Calculated properties

MeCp adsorbed on Hf/N-terminated HfN(100) / rev-vdW-DF2 / Bader charge on the adsorbate (net) -0.69 e / ΔΦ_ads at an area of 1.03 nm² per adsorbate 0.10 eV / harmonic ν_max of the adsorbate 3095 cm^-1
HCHO adsorbed on Mo(110) already carrying 2.9 (CH3)3CN adsorbates per square nanometre, 1.75 nm² cell / rev-vdW-DF2 / Bader charge on the adsorbate (net) -1.03 e / ΔΦ_ads -0.02 eV / harmonic ν_max of the adsorbate 2959 cm^-1
H2O2 on the chlorinated monoclinic HfO2 (-111) surface (Cl: 2.3 terminal, 6.9 bridging per nm²), coverage 0.76 per nm², intact / r2SCAN+rVV10 / Bader charge on the adsorbate (net, positive for electron loss) -0.01 e / ΔE_vac on adsorption -0.36 eV
NH2NH_ad on the iridium (111) facet already bearing Cp ligands at a surface density of 1.9 nm⁻², 1.61 nm² cell / rev-vdW-DF2 (remark: the layer has a lower arrangement that the search missed) / Bader charge on the adsorbate (net) -0.18 e / ΔΦ_ads -0.45 eV / harmonic ν_max of the adsorbate 3351 cm^-1
Ru(Me-amd)2(CO)2 adsorbed on Ru(0001) precovered with 5.7 NH per nm², 1.59 nm² cell, Me-amd: N,N'-dimethylacetamidinate / rev-vdW-DF2 / Bader charge on the adsorbate (net) -1.07 e / ΔΦ_ads -0.33 eV / harmonic ν_max of the adsorbate 3086 cm^-1
CCCHC(O)CO adsorbed on the Rh(100) surface / rev-vdW-DF2 / Bader charge on the adsorbate (net) -0.90 e / ΔΦ_ads at an area of 1.16 nm² per adsorbate 0.10 eV / harmonic ν_max of the adsorbate 3030 cm^-1
WOF4 on Si-terminated tetragonal WSi2(112) with 7.2 preadsorbed H atoms per nm², 1.24 nm² cell / rev-vdW-DF2 / Bader charge on the adsorbate (net) -0.13 e / ΔΦ_ads 0.50 eV / harmonic ν_max of the adsorbate 1022 cm^-1
SiH3SiH2SiH2 on CH3O-covered, Si-terminated NbSi2(10-12) (CH3O coverage 7.8 nm⁻²), 1.53 nm² cell / rev-vdW-DF2 (remark: the surface itself rearranges; the layer rearranges into a higher form than its reference, and a lower one may exist) / Bader charge on the adsorbate (net) -0.64 e / ΔΦ_ads 0.32 eV / harmonic ν_max of the adsorbate 2174 cm^-1
atomic Ru adsorbed on Ru/Si-terminated CsCl-type RuSi(110) precovered with 14.4 Ru per nm², 0.97 nm² cell / rev-vdW-DF2 (remark: the surface itself rearranges; the program warned about an electronic state) / Bader charge on the adsorbate (net) -0.04 e / ΔΦ_ads 0.09 eV / harmonic ν_max of the adsorbate 187 cm^-1
SiI2CH2CHCH2 adsorbed on Co/Si-terminated CoSi2(110) / rev-vdW-DF2 (remark: some starts fell apart, so it may be short-lived) / Bader charge on the adsorbate (net) -1.10 e / ΔΦ_ads at an area of 1.21 nm² per adsorbate -0.21 eV / harmonic ν_max of the adsorbate 2973 cm^-1
Al(CH3)Cl adsorbed on Al-terminated D023-ZrAl3(110) / rev-vdW-DF2 / Bader charge on the adsorbate (net) -0.57 e / ΔΦ_ads at an area of 1.47 nm² per adsorbate 0.11 eV / harmonic ν_max of the adsorbate 3006 cm^-1
SiMe3Cl adsorbed on GaAs(100)-(2×2), ending in As-S pairs, coverage 0.78 per nm², intact / r2SCAN+rVV10 / Bader charge on the adsorbate (net, positive for electron loss) -0.01 e / ΔE_vac on adsorption -0.62 eV